According to LAK on r2SCAN geometries, a Ga atom (bonded to 4 O and 1 H; to 5 O without the defect; 1.81 Å from the defect) at an O vacancy holding two H (charge 0; as two H on metals; the missing O was bonded to 3 Ga; nearest metals Ga at 1.8 Å, Ga at 1.8 Å, Ga at 2.5 Å, Ga at 3.1 Å and Ga at 3.5 Å) in Ga2O3 (amorphous) (remark: such values missed their lab check; a learned potential made the glass) has a gallium-71 quadrupolar coupling C_Q of -15.9 MHz.

At the PBEsol on HSE06 geometries level, a magnesium dopant on an indium site (Mg_In) in cubic In2O3 (charge 0, spin 1/2, on the In site with 6 O at a mean 2.19 Å, about C2 symmetry, nucleus: In with 6 O at 2.12 to 2.23 Å, 2.23 Å from the atom with the most spin, mean of 2 alike) (remark: a lower, rearranged state exists; the isotropic part lacks core polarization) shows a Fermi contact hyperfine parameter a of ¹¹⁵In of -55.2 MHz and a ¹¹⁵In dipolar hyperfine coupling T (A∥ = A_iso + 2T) of -1.40 MHz.

At the r2SCAN meta-GGA level, an O vacancy with added 2 H near the interface of amorphous SiO2 on amorphous InGaZnO4 (model 2) (2.3 angstroms inside the InGaZnO4 (amorphous) from interface 1) (remark: one site in one model; a metastable level in HSE06; the glass itself may hold the carrier; the same calculation in HSE06 missed its lab check) shows a +1/0 CTL referenced to the VBM of amorphous InGaZnO4 of 1.32 eV.

According to r2SCAN ΔSCF on r2SCAN+rVV10 geometries, a surface Hf atom (bonded to 7 O; 3.3 Å below the surface's top heavy atom; one of 2 alike) of amorphous HfO2 with 6.7 OH per nm² (remark: its lab check passed, but had no case like this; one small patch, and a learned potential made the glass; less sure for a transition metal in a compound) has a Hf 4f7/2 binding energy shift relative to the substrate peak of 0.21 eV, a Hf 4f7/2 XPS shift due to initial-state effects, measured from the substrate's own peak of 0.14 eV and a ΔBE_final(Hf 4f7/2) vs. substrate peak of 0.07 eV.